According to r2SCAN, an O atom (bonded to 1 Ga and 2 Zn; to 1 Ga and 3 Zn without the defect; 3.72 Å from the defect) at interstitial H (charge -1; as a hydroxyl; nearest metals Zn at 2.1 Å, Ga at 2.3 Å, Ga at 2.5 Å, In at 2.9 Å and In at 3.2 Å) in a-InGaZnO4 obtained at a quenching rate of 270 K ps⁻¹ (remark: such values missed their lab check; a learned potential made the glass; metals trap two of the electrons, and in HSE06 such forms are almost never as stable as charge +1; includes a lasting rearrangement of the glass) has a ¹⁷O quadrupolar coupling constant C_Q of 4.62 MHz and a quadrupolar asymmetry parameter ηQ of 0.47.
At the HSE06-D3(BJ)//r²SCAN+rVV10 level, the etch step (*O)3Si(CH3) + HF(g) → (*O)3SiF + CH4(g) (HF replacing CH3) on hydroxylated (101) face of α-cristobalite (SiO2) bearing 4.9 Q³ silanols per nm² (supercell cross-section 1.63 nm²) (remark: not checked against measurements) shows an energy of adsorption before reaction (negative = favourable) of -0.59 eV, an E_rxn (non-interacting products minus non-interacting reactants) of -1.28 eV, a reaction energy from separated reactants to separated products at the most favorable site found of -1.37 eV, a ΔE (separated reactants → adsorbed products) of -1.37 eV and an E_des of the gaseous product of 0.09 eV.